Simulation summary

formula, space group, theory, result
Pd2SrH2, #191, r²SCAN, density 7.08 g cm⁻³; cohesive energy of the solid 3.38 eV per atom; Fermi-level density of states 0.224 per eV per atom
NbTiSbO6, #14, HSE, theoretical band-gap energy 2.94 eV
Cd4Sc3Pa, #229, r²SCAN, Fermi velocity 3.34 10⁵ m/s
ZrBaSe2, #123, r²SCAN, magnetic moment per atom 0.00 μB per atom